First-principles data

When Zn on Al's site next to a vacancy of N in wurtzite AlN in P63mc (charge 0, atom: Al with 3 N at 1.87 to 1.88 Å, 1.9 Å from the defect) is calculated with HSE06 ΔSCF on r2SCAN geometries (remark: such values missed their lab check, which had only other elements), the ΔEB(Al 2p) relative to the perfect crystal is 0.32 eV. We ran PBEsol ΔSCF on HSE06 geometries on an Al atom (bonded to 4 O at 1.82 to 2.01 Å; 1.6 Å from the defect's centre; 1.9 Å into the amorphous Al2O3 from the interface) at an O vacancy (charge 0; 0.3 Å into the amorphous Al2O3 from the interface) in a stack of HfO2 on Al2O3 (both amorphous) (remark: atoms' shifts narrowly missed their lab check; one small model of the interface; the frozen core made Al's shifts 12% off in test molecules) and found that its Al 2p CLS vs. mean BE inside defect-free a-Al2O3 is -0.55 eV, its Al 2p initial-state shift with respect to the average binding energy in the interior of the amorphous Al2O3 without the defect is 0.22 eV and its final-state shift ΔEFS(Al 2p) vs. the mean line inside a-Al2O3 without the defect is -0.77 eV. When an O self-interstitial in corundum (Al2O3) (charge -2, atom: Al with 6 O at 1.78 to 2.09 Å, 3.9 Å from the defect) is calculated with HSE06 ΔSCF on r2SCAN geometries (remark: such values missed their lab check, which had only other elements), the ΔEB(Al 2p) relative to the perfect crystal is -0.91 eV.